We ran PET-MAD-S 1.6 (machine-learned potential) on In2Ga3AlP6 [P3m1] and found that its bulk modulus B_0 is 74 GPa.

We ran HSE06+D3(BJ) on CaCd3F4Cl4 [Pm] and found that its bulk modulus B_0 is 31 GPa.

When MoFe4 [I4/m] is calculated with DFT (PBEsol), the bulk modulus B_0 is 231 GPa.

When Li2MgHgBi2 [P-4m2] is calculated with PET-OMAD-S (machine-learned potential), the bulk modulus B_0 is 35 GPa.

We ran rev-vdW-DF2 on AlSbSiS [P3m1] and found that its bulk modulus B_0 is 29 GPa.

We ran DFT (PBEsol) on Ta3Ir [Pm-3n] and found that its bulk modulus B_0 is 264 GPa.

When LaPtSb [P6_3mc] is calculated with MACE-MPA-0 (machine-learned potential), the bulk modulus B_0 is 84 GPa.

When Cs2TeF4Br2 [I4/mmm] is calculated with HSE06 hybrid DFT, the bulk modulus B_0 is 11 GPa.